Q: What does DFT-PBE give for a two-dimensional (2D) nanosheet of ordered TiS0.5Se1.5?
A: The E_vac − E_F is 5.4 eV.

Task: estimate the DFT-PBEsol result for ZrGa3 (space group Pm-3m) (remark: without LO-TO splitting).
Answer: maximum zone-center phonon frequency (no LO-TO splitting) 228 1/cm

Task: estimate the PET-OMAD-S (machine-learned potential) result for Na3As-type sodium antimonide (+1.6% biaxial strain in the (0001) plane).
Answer: energy difference ΔE with respect to the unstrained lattice 2.402 meV per atom and mean biaxial stress (tension positive) 0.806 GPa

Q: What does DFT-PBE give for a sheet of MnBiSbTe4?
A: The formation energy from the elements is -0.1 eV per atom.